When Rh5WZr6 in Immm, No. 71 is calculated with DFT-r2SCAN, the plasma frequency is 4.05 eV, the rms Fermi velocity is 3.98 ×10⁵ m/s, the resistivity times mean free path is 12.7 ×10⁻¹⁶ Ω m², the lowest plasma frequency is 3.64 eV, the highest plasma frequency is 4.63 eV and the resistivity times mean free path along best axis is 10.2 ×10⁻¹⁶ Ω m².

We ran DFT-r2SCAN on MgAu2Sn in Cmcm and found that its plasma frequency is 6.46 eV, its rms Fermi velocity is 9.79 ×10⁵ m/s, its resistivity times mean free path is 12.4 ×10⁻¹⁶ Ω m², its lowest plasma frequency is 5.78 eV, its highest plasma frequency is 6.94 eV and its resistivity times mean free path along best axis is 10.8 ×10⁻¹⁶ Ω m².

When Pt2PdMg3Y3 in P-62m, No. 189 is calculated with DFT-r2SCAN, the plasma frequency is 3.34 eV, the rms Fermi velocity is 3.13 ×10⁵ m/s, the resistivity times mean free path is 16.0 ×10⁻¹⁶ Ω m², the lowest plasma frequency is 2.74 eV, the highest plasma frequency is 4.29 eV and the resistivity times mean free path along best axis is 9.61 ×10⁻¹⁶ Ω m².

When Al2Cu4Mg3 in C2/m, No. 12 is calculated with DFT-r2SCAN, the plasma frequency is 5.98 eV, the rms Fermi velocity is 9.26 ×10⁵ m/s, the resistivity times mean free path is 13.5 ×10⁻¹⁶ Ω m², the lowest plasma frequency is 4.82 eV, the highest plasma frequency is 6.91 eV and the resistivity times mean free path along best axis is 10.8 ×10⁻¹⁶ Ω m².

We ran DFT-r2SCAN on Ir2EuB2 in Fddd, No. 70 and found that its plasma frequency is 2.46 eV, its rms Fermi velocity is 3.38 ×10⁵ m/s, its resistivity times mean free path is 31.1 ×10⁻¹⁶ Ω m², its lowest plasma frequency is 2.00 eV, its highest plasma frequency is 2.74 eV and its resistivity times mean free path along best axis is 24.3 ×10⁻¹⁶ Ω m².

We ran DFT-r2SCAN on Ti8NiCu3S16 in R3m, No. 160 and found that its plasma frequency is 1.83 eV, its rms Fermi velocity is 2.11 ×10⁵ m/s, its resistivity times mean free path is 33.0 ×10⁻¹⁶ Ω m², its lowest plasma frequency is 1.65 eV, its highest plasma frequency is 1.92 eV and its resistivity times mean free path along best axis is 30.6 ×10⁻¹⁶ Ω m².

We ran DFT-r2SCAN on Ca2Sr2Ba in P4/mbm, No. 127 and found that its plasma frequency is 1.46 eV, its rms Fermi velocity is 2.18 ×10⁵ m/s, its resistivity times mean free path is 55.5 ×10⁻¹⁶ Ω m², its lowest plasma frequency is 1.19 eV, its highest plasma frequency is 1.58 eV and its resistivity times mean free path along best axis is 49.2 ×10⁻¹⁶ Ω m².

When Pd6LaSi6 in Ibam, No. 72 is calculated with DFT-r2SCAN, the plasma frequency is 2.84 eV, the rms Fermi velocity is 4.36 ×10⁵ m/s, the resistivity times mean free path is 28.8 ×10⁻¹⁶ Ω m², the lowest plasma frequency is 2.33 eV, the highest plasma frequency is 3.15 eV and the resistivity times mean free path along best axis is 24.3 ×10⁻¹⁶ Ω m².

When AlCaSi2 in Pnma, No. 62 is calculated with DFT-r2SCAN, the plasma frequency is 3.72 eV, the rms Fermi velocity is 5.33 ×10⁵ m/s, the resistivity times mean free path is 21.3 ×10⁻¹⁶ Ω m², the lowest plasma frequency is 2.62 eV, the highest plasma frequency is 5.10 eV and the resistivity times mean free path along best axis is 13.4 ×10⁻¹⁶ Ω m².

We ran DFT-r2SCAN on CoCrTe6 in R-3 and found that its plasma frequency is 2.13 eV, its rms Fermi velocity is 3.47 ×10⁵ m/s, its resistivity times mean free path is 40.8 ×10⁻¹⁶ Ω m², its lowest plasma frequency is 2.04 eV, its highest plasma frequency is 2.30 eV and its resistivity times mean free path along best axis is 34.5 ×10⁻¹⁶ Ω m².

When Ga2FeZr3Hf3 in P-62m, No. 189 is calculated with DFT-r2SCAN, the plasma frequency is 3.08 eV, the rms Fermi velocity is 2.76 ×10⁵ m/s, the resistivity times mean free path is 17.3 ×10⁻¹⁶ Ω m², the lowest plasma frequency is 1.72 eV, the highest plasma frequency is 4.74 eV and the resistivity times mean free path along best axis is 8.73 ×10⁻¹⁶ Ω m².

We ran DFT-r2SCAN on Ga3RuGd in Pm-3m, No. 221 and found that its plasma frequency is 3.26 eV, its rms Fermi velocity is 4.53 ×10⁵ m/s, its resistivity times mean free path is 22.5 ×10⁻¹⁶ Ω m² and its spin polarisation of current is 2 %.

When Au2Mg2Y in P2_1/m, No. 11 is calculated with DFT-r2SCAN, the plasma frequency is 4.12 eV, the rms Fermi velocity is 5.66 ×10⁵ m/s, the resistivity times mean free path is 18.2 ×10⁻¹⁶ Ω m², the lowest plasma frequency is 3.62 eV, the highest plasma frequency is 4.51 eV and the resistivity times mean free path along best axis is 15.7 ×10⁻¹⁶ Ω m².

When CuNiSc6 in I4/mmm, No. 139 is calculated with DFT-r2SCAN, the plasma frequency is 2.38 eV, the rms Fermi velocity is 2.43 ×10⁵ m/s, the resistivity times mean free path is 23.5 ×10⁻¹⁶ Ω m², the lowest plasma frequency is 1.04 eV, the highest plasma frequency is 2.83 eV and the resistivity times mean free path along best axis is 17.2 ×10⁻¹⁶ Ω m².

When InAu4Mn in P4/mmm, No. 123 is calculated with DFT-r2SCAN, the plasma frequency is 5.97 eV, the rms Fermi velocity is 9.25 ×10⁵ m/s, the resistivity times mean free path is 13.8 ×10⁻¹⁶ Ω m², the lowest plasma frequency is 3.02 eV, the highest plasma frequency is 6.99 eV and the resistivity times mean free path along best axis is 10.2 ×10⁻¹⁶ Ω m².

When AlNi2La2 in C2/c, No. 15 is calculated with DFT-r2SCAN, the plasma frequency is 2.61 eV, the rms Fermi velocity is 2.75 ×10⁵ m/s, the resistivity times mean free path is 21.3 ×10⁻¹⁶ Ω m², the lowest plasma frequency is 2.50 eV, the highest plasma frequency is 2.76 eV and the resistivity times mean free path along best axis is 19.0 ×10⁻¹⁶ Ω m².

When MnSmSi in P4/nmm, No. 129 is calculated with DFT-r2SCAN, the plasma frequency is 0.68 eV, the rms Fermi velocity is 1.32 ×10⁵ m/s, the resistivity times mean free path is 153 ×10⁻¹⁶ Ω m², the lowest plasma frequency is 0.65 eV, the highest plasma frequency is 0.73 eV and the resistivity times mean free path along best axis is 138 ×10⁻¹⁶ Ω m².

When SnCo2LaN in Cmcm, No. 63 is calculated with DFT-r2SCAN, the plasma frequency is 2.38 eV, the rms Fermi velocity is 3.05 ×10⁵ m/s, the resistivity times mean free path is 28.2 ×10⁻¹⁶ Ω m², the lowest plasma frequency is 1.94 eV, the highest plasma frequency is 2.81 eV and the resistivity times mean free path along best axis is 21.2 ×10⁻¹⁶ Ω m².

We ran r2SCAN+rVV10 on CaSnS2F in P4/nmm and found that its plasma frequency is 4.17 eV, its rms Fermi velocity is 10.2 ×10⁵ m/s, its resistivity times mean free path is 29.0 ×10⁻¹⁶ Ω m², its lowest plasma frequency is 0.12 eV, its highest plasma frequency is 5.11 eV and its resistivity times mean free path along best axis is 19.3 ×10⁻¹⁶ Ω m².

When In2Zn4Ba3 in C2/m, No. 12 is calculated with DFT-r2SCAN, the plasma frequency is 2.51 eV, the rms Fermi velocity is 3.12 ×10⁵ m/s, the resistivity times mean free path is 27.2 ×10⁻¹⁶ Ω m², the lowest plasma frequency is 1.75 eV, the highest plasma frequency is 3.10 eV and the resistivity times mean free path along best axis is 18.9 ×10⁻¹⁶ Ω m².

We ran DFT-r2SCAN on Mn3GeN in Pm-3m and found that its plasma frequency is 3.98 eV, its rms Fermi velocity is 4.33 ×10⁵ m/s, its resistivity times mean free path is 15.1 ×10⁻¹⁶ Ω m² and its spin polarisation of current is 33 %.

We ran DFT-r2SCAN on Pt2Pd2P in Ccc2, No. 37 and found that its plasma frequency is 3.19 eV, its rms Fermi velocity is 3.26 ×10⁵ m/s, its resistivity times mean free path is 16.8 ×10⁻¹⁶ Ω m², its lowest plasma frequency is 2.47 eV, its highest plasma frequency is 3.70 eV and its resistivity times mean free path along best axis is 13.2 ×10⁻¹⁶ Ω m².

When AlBa6Sb2 in P-62m, No. 189 is calculated with r2SCAN+rVV10, the plasma frequency is 1.32 eV, the rms Fermi velocity is 2.17 ×10⁵ m/s, the resistivity times mean free path is 69.3 ×10⁻¹⁶ Ω m² and the spin polarisation of current is 49 %.

When CaZr3Rh4 in R-3m is calculated with DFT-r2SCAN, the plasma frequency is 4.45 eV, the rms Fermi velocity is 4.72 ×10⁵ m/s, the resistivity times mean free path is 12.2 ×10⁻¹⁶ Ω m², the lowest plasma frequency is 4.05 eV, the highest plasma frequency is 4.64 eV and the resistivity times mean free path along best axis is 11.4 ×10⁻¹⁶ Ω m².